Calculated properties

formula, symmetry, system, functional, VBM depth below vacuum [eV]
(10-1)-oriented BiAl(BO3)2 surface, "C2, #5", "outermost layer O, subsurface O, from the bulk band edges", HSE06, 9.2
(010)-oriented SnP4O12 surface, "Pbcn, #60", "outermost layer SnP2O4, subsurface 2 O, from the bulk band edges", r²SCAN, 8.8
(10-1)-oriented BaCaGeS4 surface, "P21/m, #11", "outermost layer Ca, subsurface 3 S, from the bulk band edges", r2SCAN+rVV10, 4.8
Zn2MoO4(TeO3), P21, "(001) surface, ending in ZnO over O, from the bulk band edges", r²SCAN, 7.5
(001)-oriented PbIn2S4 surface, "Pnma, #62", "outermost layer S, subsurface PbS, from the bulk band edges", HSE06, 6.4
AgInO(SO4), C2/c, "(110) surface, ending in O over AgOS, from the bulk band edges", r²SCAN, 7.2
(101)-oriented delta-germanium disulfide surface, "I41/acd, #142", "outermost layer S, subsurface S and Ge, from the bulk band edges", r2SCAN+rVV10, 6.6
(131)-oriented CaPdPt2O6 surface, "Cmmm, #65", "outermost layer O, subsurface PdPt, from the bulk band edges", r²SCAN, 4.9
(001)-oriented Rb3BP2 surface, "C2/c, #15", "outermost layer Rb, subsurface P, from the bulk band edges", HSE06, 2.5
La3CuSiS7, P63, "(11-20) surface, ending in La over LaS, from the bulk band edges", HSE06, 4.5
(010)-oriented La2W2O9 surface, "P-1, #2", "outermost layer W, subsurface 2 O, from the bulk band edges", r²SCAN, 7.5
(100)-oriented Zn3Sn2O7 surface, "Cmc21, #36", "outermost layer ZnO, subsurface O, from the bulk band edges", r²SCAN, 6.7